DFT results

Formula & System & Method & Remark & ΔE vs. the polar structure [meV per 4-atom cell] \\
\hline
SnS-type SnSiSSe monolayer with Si and S on top and Sn and Se on the bottom & second-lowest form kept from a search in a 2×2 cell, on the polar form's lattice, space group P1 & r2SCAN+rVV10 & not checked against measurements; the gap closes away from the polar form, so it's sensitive to the k-mesh; only roughly relaxed, and may have returned to the polar or another known form & -89.00 \\
SnS-type Si2STe monolayer, SiS side up and SiTe side down & displacement switched to the zigzag direction, polar lattice kept & r2SCAN+rVV10 & not checked against measurements; the gap closes away from the polar form, so it's sensitive to the k-mesh & 603.29 \\
two-dimensional GeTe monolayer with the SnS-type lattice & zero polar displacement, variable-cell relaxed & r2SCAN+rVV10 & not checked against measurements; the gap closes, so it's sensitive to the k-mesh & 61.91 \\
two-dimensional SnTe monolayer with the SnS-type lattice & at -1% biaxial strain, in a form that is relaxed from a start with the two planes slid opposite ways, and the metals close together between the chalcogens, on the polar form's lattice & GGA-PBEsol & not checked against measurements; it has no polar well & 235.42 \\
SnS-type PbSnSeTe monolayer with Sn and Te on top and Pb and Se on the bottom & without the polar distortion, lattice held at that of the polar form & HSE06 on r2SCAN+rVV10 geometries & not checked against measurements & 3.50 \\
two-dimensional SiSe monolayer with the SnS-type lattice & in a form that is relaxed from a start with the two planes slid opposite ways, and the metals close together between the chalcogens, on the polar form's lattice & r2SCAN+rVV10 & not checked against measurements; the gap closes away from the polar form, so it's sensitive to the k-mesh; the gap closes, so it's sensitive to the k-mesh & -524.81 \\
two-dimensional SnSe monolayer with the SnS-type lattice & at +2% strain along the zigzag axis with the other axis held, in a form that is relaxed from a start with the two planes slid opposite ways, and the metals close together between the chalcogens, on the polar form's lattice & r2SCAN+rVV10 & not checked against measurements & 242.26 \\
SnS-type Sn2SSe monolayer, SnS side up and SnSe side down & without the polar distortion, lattice held at that of the polar form & HSE06 on r2SCAN+rVV10 geometries & not checked against measurements & 130.19 \\
SnS monolayer (SnS structure type) & at -2% biaxial strain, in a form that is relaxed from a start with the two planes slid opposite ways, and the metals close together between the chalcogens, on the polar form's lattice & r2SCAN+rVV10 & not checked against measurements & 454.88 \\